Calculated properties

r2SCAN+rVV10//rev-vdW-DF2 predicts that transfer of one H atom from adsorbed cyclo[C(CHC)CHCHCHCH] to the surface, giving cyclo[C(CHC)CCHCHCH]*, on the aluminum-terminated (10-11) facet of Ni2Al3 (remark: not checked against measurements) has a reaction energy with each species adsorbed separately of 0.26 eV.
RPBE//rev-vdW-DF2 gives the reaction cyclo[CH2CH2CHCHCHCHCHCH]* → cyclo[CH2CHCHCHCHCHCHCH]* + H* on Al/Cu-terminated η2-CuAl(001) (axes b < c < a) (remark: not checked against measurements) a reaction energy with each species adsorbed separately of 0.54 eV.
rev-vdW-DF2 on r2SCAN+rVV10 geometries gives the reaction Ta-N + CH3OH → Ta-OCH3 + H-N of one molecule with one Ta-N bond in amorphous Ta3N5 (at one 1.98 Å bond picked for a low transition state, with the attacked Ta bonded to 5 N, and the leaving N to 3 Ta at angles of 95° and 159° to the bond) (remark: the same calculation in r2SCAN+rVV10 missed its lab check on reaction energies; a learned potential made the glass; the search is unsure in glasses with a metal; the attacked bond doesn't fully break) a product-state energy with the free molecule plus empty glass as the zero of energy (negative = more stable) of 0.76 eV.
ωB97M-V//r2SCAN+rVV10 with a CCSD(T) cluster correction predicts that the reaction O-H* + O-PCl2* → (O)2PCl* + HCl (later ligand exchange; following O-H* + PCl3 → O-PCl2* + HCl; the grafted P is bonded to one O of the surface) on amorphous SiO2 with 4.1×10¹⁴ OH/cm² (cell cross-section 1.45 nm² parallel to the surface) (remark: not checked against measurements; one patch of a glass that a learned potential made) has an energy of reaction to the separated products of 0.20 eV, an E_rxn, adsorbed final state, no desorption of -0.11 eV and an energy cost of desorbing the gaseous product from the surface of 0.31 eV.
RPBE//rev-vdW-DF2 gives the dissociation of adsorbed H2O2 into adsorbed OOH and H on N(CH3)2-precovered Mo(110) (4.5 N(CH3)2 per nm²) (1.12 nm² of surface per periodic cell) (remark: not checked against measurements) a reaction energy with each species adsorbed separately of 0.28 eV.
r2SCAN+rVV10 gives the reaction O-H* + (O)2GaMe* → (O)3Ga* + CH4 (later ligand exchange; following O-H* + GaMe3 → O-GaMe2* + CH4 and then O-H* + O-GaMe2* → (O)2GaMe* + CH4; the grafted Ga is bonded to three O of the surface) on hydroxylated monoclinic HfO2(001) surface bearing 7.6 bridging OH per nm² (calculated in a cell of 1.06 square nanometers) (remark: not checked against measurements; may be largely strain) a ΔE_rxn (to separated products) of 1.75 eV, a reaction energy to the bound products, pre-desorption of 1.53 eV and a ΔE for desorption of the volatile product of 0.23 eV.
RPBE//r2SCAN+rVV10 gives the reaction SiH2* → SiH* + H* (decomposition of an adsorbed fragment; the group's H moves to a surface Si atom that is two bonds from its site) bridging the two atoms of one dimer (Si and Si) on otherwise clean Si(001)-2×1 with an in-plane strain of +1.5% (cell cross-section 2.44 nm² parallel to the surface) (remark: not checked against measurements; the path was followed in a higher electronic state) a reaction energy (ΔE_rxn) of 0.19 eV.
r2SCAN+rVV10 gives the reaction Ga-O + HCl → Ga-Cl + H-O of one molecule with one Ga-O bond in amorphous Ga2O3 (at one 2.03 Å bond picked for a low transition state, with the attacked Ga bonded to 5 O, and the leaving O to 4 Ga at angles of 92°, 94° and 138° to the bond) (remark: this method missed its lab check on reaction energies; a learned potential made the glass; other bonds change too; the search is unsure in glasses with a metal; the molecule splits at another bond first) a product-state energy with the free molecule plus empty glass as the zero of energy (negative = more stable) of -0.22 eV.